- ScCo3Al4 (Im-3m): PBEsol+DMFT calculated band gap 0.00 eV